compound  case  theory  remark  log10 of the rate constant of the forward reaction in s⁻¹ at 200 °C  log10 of the rate constant of the forward reaction in s⁻¹ at 300 °C  log10 of the rate constant of the forward reaction in s⁻¹ at 400 °C
dissociation of adsorbed MoO2Br2 into adsorbed MoO2Br and Br on CO-precovered Mo(321) (7.2 CO per nm²)  1.11 nm² cell  harmonic transition-state theory on rev-vdW-DF2  this method missed its lab check on clean surfaces' barriers; the layer rearranges into a higher form than its reference, and a lower one may exist; it may split as it lands; the saddle has no imaginary mode on a rigid slab; may be too fast, as any rise to the separated fragments isn't counted  7.0  8.0  8.7